Calculated properties

When tetragonal LaSc intermetallic in P4/mmm, No. 123 is calculated with DFT-r2SCAN, the volume is 31 Å³/atom.
When Ga2AlAsSb2 in F222 is calculated with DFT-r2SCAN, the lattice constant a is 3.099 Å, the lattice constant b is 7.513 Å, the lattice constant c is 22.60 Å, the density is 6.120 g/cm³, the mean distance to the nearest neighbour is 2.710 Å and the mean distance from Ga to its 6 nearest neighbours is 2.880 Å.
We ran DFT-PBE on Pd_Co⁰ in L12-ordered CoPd₃ (supercell of 32 atoms) (remark: doubtful) and found that its net spin moment of the cell is 23.14 μB.
We ran DFT-r2SCAN on rhombohedral ordered Zr₀.₅Ti₀.₅N in R3̄m, No. 166 and found that its lattice constant a is 3.132 Å, its lattice constant c is 15.28 Å, its density is 6.413 g/cm³, its mean distance to the nearest neighbour is 2.189 Å and its shortest distance between two atoms is 2.165 Å.
We ran DFT-r2SCAN on Si_C in rhombohedral TiZrCN in R3m, No. 160 (1-in-7 replacement) and found that its density of states within about 0.4 eV of the Fermi level is 0.305 states/eV per atom.
When Nb_Ta in orthorhombic hafnium tantalum silicide HfTaSi in Fmmm, No. 69 (25% Nb doping) is calculated with vdW-DF-C09, the density of states within about 0.4 eV of the Fermi level is 0.537 states/eV per atom.
We ran DFT-PBEsol on Ge_P (next to 1 Al and 3 Ga) in trigonal Ga₂AlP₂Sb in P3m1, No. 156 (1-in-8 replacement) and found that its lattice constant a is 3.996 Å, its lattice constant c is 9.980 Å, its mean distance from the doped site to its 4 nearest neighbours is 2.413 Å and its change in volume per atom is 0.522 %.
When matlockite-type BaFCl in P4/nmm is calculated with DFT-r2SCAN, the computed band gap is 6.0 eV.